Computed values

Q: What does DFT-r2SCAN give for Li4YCl5 in #194?
A: The net moment is 0.00 μB/atom.

Task: estimate the DFT-r2SCAN result for YGa2 in #227.
Answer: net moment 0.00 μB/atom

Task: estimate the r2SCAN+rVV10 result for AgSbI6 in #163.
Answer: net moment 0.00 μB/atom

Task: estimate the r2SCAN+rVV10 result for K5AuBi2 in I4/mcm.
Answer: net moment 0.00 μB/atom